P21/c monoclinic phase of Hf0.5Zr0.5O2 with Al dopants on 3.12% of cation sites and Ta co-dopants on 3.12%, 0 GPa, Hf15Zr15AlTaO64 quasirandom supercell, single configuration by r2SCAN (remark: not checked against measurements) → energy referenced to the polar Pca21 structure -56.9 meV per formula unit
P21/c monoclinic phase of ZrO2 with La dopants on 12.5% of cation sites and Ta co-dopants on 12.5%, 0 GPa, Zr24La4Ta4O64 quasirandom supercell, single configuration by LDA (remark: not checked against measurements; the polar phase is strongly distorted) → energy referenced to the polar Pca21 structure 5.5 meV per formula unit
Hf0.25Zr0.75O2 + 6.25 at.% Ge (cation basis), orthorhombic Pbca, antipolar, 0 GPa, Zr23Hf7Ge2O64 quasirandom supercell, single configuration by PBEsol (remark: not checked against measurements) → energy referenced to the polar Pca21 structure 11.5 meV per formula unit
tin-doped tetragonal HfO2 (P42/nmc) with 3.12% of cation sites taken by Sn and 1.56% of O sites empty without charge compensation, 0 GPa, Hf31SnO63 quasirandom supercell, single configuration by r2SCAN+rVV10 (remark: this method missed its lab check) → energy referenced to the polar Pca21 structure 63.3 meV per formula unit
P21/c monoclinic phase of ZrO2 with Al dopants on 12.5% of cation sites and Ta co-dopants on 12.5%, 0 GPa, Zr24Al4Ta4O64 quasirandom supercell, single configuration by r2SCAN (remark: not checked against measurements) → energy referenced to the polar Pca21 structure -51.4 meV per formula unit
antipolar Pbca-HfO2 with 6.25% of the host cations replaced by nickel and 3.12% of the oxygen sites left vacant to compensate, 0 GPa, Hf30Ni2O62 quasirandom supercell, single configuration by PBEsol (remark: not checked against measurements) → energy referenced to the polar Pca21 structure -8.0 meV per formula unit
gallium and tantalum co-doped tetragonal-phase Hf0.5Zr0.5O2 (P42/nmc), at 3.12% and 3.12% of cation sites, respectively, 0 GPa, Hf15Zr15GaTaO64 quasirandom supercell, single configuration by r2SCAN (remark: the same calculation in r2SCAN+rVV10 missed its lab check) → energy referenced to the polar Pca21 structure 36.4 meV per formula unit
antipolar Pbca-ZrO2 with 18.8% of the host cations replaced by gadolinium and 4.69% of the oxygen sites left vacant to compensate, 0 GPa, Zr26Gd6O61 quasirandom supercell, single configuration by r2SCAN (remark: not checked against measurements; the polar phase is strongly distorted; a more distorted form of the stress-free polar phase is lower; the antipolar phase is strongly distorted; a more distorted form of the stress-free antipolar phase is lower) → energy referenced to the polar Pca21 structure -12.4 meV per formula unit
t-ZrO2 (space group P42/nmc) with 6.25% Ge placed in adjacent cation planes in turn, the planes perpendicular to b of the polar phase, Zr30Ge2O64 periodic cell, no epitaxial constraint, relaxed lattice by r2SCAN+rVV10 (remark: this method missed its lab check) → energy referenced to the polar Pca21 structure -44.7 meV per formula unit
ZrO2 + 12.5 at.% Ce (cation basis), orthorhombic Pbca, antipolar, 0 GPa, Zr28Ce4O64 quasirandom supercell, single configuration by r2SCAN (remark: not checked against measurements) → energy referenced to the polar Pca21 structure -0.6 meV per formula unit
P21/c-phase ZrO2 with 12.5% of cation sites Gd, 6.25% of cation sites Ti and 3.12% of O sites vacant to compensate charge, 0 GPa, Zr26Gd4Ti2O62 quasirandom supercell, single configuration by PBEsol (remark: not checked against measurements; the polar phase is strongly distorted) → energy referenced to the polar Pca21 structure -21.4 meV per formula unit
antipolar Pbca-Hf0.5Zr0.5O2 with 6.25% of the host cations replaced by antimony and 1.56% of the oxygen sites left vacant to compensate, 0 GPa, Hf15Zr15Sb2O63 quasirandom supercell, single configuration by r2SCAN+rVV10 (remark: not checked against measurements) → energy referenced to the polar Pca21 structure -4.9 meV per formula unit
tetragonal (P42/nmc) ZrO2 with Ce on 18.8% of the cation sites, stress-free, one quasi-random Zr26Ce6O64 cell by HSE06 on r2SCAN+rVV10 geometries (remark: the same calculation in r2SCAN+rVV10 missed its lab check) → energy referenced to the polar Pca21 structure 1.5 meV per formula unit
non-polar orthorhombic Hf0.5Zr0.5O2 (space group Pbcn), 0 GPa, Hf16Zr16O64 quasirandom supercell, single configuration by r2SCAN+rVV10 (remark: not checked against measurements) → energy referenced to the polar Pca21 structure 88.3 meV per formula unit
vacancy-compensated Pbcn-HfO2 containing 6.25 at.% Al and 6.25 at.% Sc on a cation basis with 3.12% of its O sites empty, 0 GPa, Hf28Al2Sc2O62 quasirandom supercell, single configuration by HSE06 on r2SCAN+rVV10 geometries (remark: not checked against measurements) → energy referenced to the polar Pca21 structure -7.4 meV per formula unit
P21/c monoclinic phase of Hf0.5Zr0.5O2 with Ga dopants at 18.8% of cation sites and charge-neutralizing O vacancies at 4.69% of sites, 0 GPa, Hf13Zr13Ga6O61 quasirandom supercell, single configuration by PBEsol (remark: not checked against measurements) → energy referenced to the polar Pca21 structure -76.7 meV per formula unit